Calculated properties

compound  symmetry  system  method  maximum long-time d-shell magnetic moment in the paramagnetic phase [Bohr magnetons]  instantaneous d-shell moment (maximum over sites) [Bohr magnetons]  quasiparticle mass renormalization
Pd₂Ni  C2/m  under 16 GPa  PBEsol+DMFT  0.615  1.058  1.993
hexagonal Ni2In  P63/mmc  -  PBEsol+DMFT  0.137  1.001  1.505